AgRhO2 (space group P63/mmc) by DFT (r2SCAN) → stiffness matrix element C11 233 GPa, stiffness matrix element C12 101 GPa, stiffness matrix element C13 125 GPa, stiffness matrix element C33 343 GPa, stiffness matrix element C44 15.2 GPa
TiVFeRu (space group P4mm) by DFT (r2SCAN) → ε_2 at 3 eV excluding the intraband (Drude) term 30, ε_2 at 5 eV excluding the intraband (Drude) term 12
In2CuNaTe4 (space group I-4, No. 82) by r2SCAN+rVV10 shifted to the HSE06 gap → n_∞ 2.84, high-frequency relative permittivity 8.07, 589 nm refractive index 3.44, double refraction at long wavelengths 0.041, refractive-index anisotropy at 589 nm 0.134, direct absorption edge (α = 1 μm⁻¹) 1.37 eV
CaPdCuP2 (space group I-4m2) by DFT (r2SCAN) → calculated electronic band gap 0.00 eV
PtMg11Y (space group C2/m, No. 12) by DFT (r2SCAN) → ε_1 at 633 nm -15, ε_2 at 633 nm 19
TiPuCa2N4 (space group P2/m, No. 10) by DFT (r2SCAN) → unscreened plasma frequency 0.69 eV, v_F,rms 2.21 ×10⁵ m/s, product of resistivity and mean free path 258 ×10⁻¹⁶ Ω m², ω_p,min 0.46 eV, maximum Drude plasma frequency 0.94 eV, best-axis ρλ 144 ×10⁻¹⁶ Ω m²
Ni9Sn2S2 (space group I-4m2) by DFT (r2SCAN) → mean Bader basin volume V_Bader of Ni 11.6 Å^3, mean Bader basin volume V_Bader of Sn 14.9 Å^3, mean Bader basin volume V_Bader of S 16.9 Å^3
Ni2Mn (space group I41/amd, No. 141) by DFT (r2SCAN) → CIELAB lightness 80, CIELAB a* (+ red, − green) 0.00, yellowness (b*) 1, C* 1